Calculated properties

crystal  symmetry  theory  mass density [g/cm^3]  decomposition energy (negative if stable) [meV/atom]  E_coh [eV atom⁻¹]  D(EF) [per eV per atom]
hexagonal Hf2NbMn3  P6_3/mmc, hexagonal  r2SCAN  10.13  27  4.94  0.80